DFT results

Compound & Space group & Case & Method & Shortest distance between the two Na atoms [Å] \\
\hline
NaZn7O8 & Fmm2 & close pair & r2SCAN & 3.246 \\
NaHg5S6 & P1 & far pair & r²SCAN+rVV10 & 5.555 \\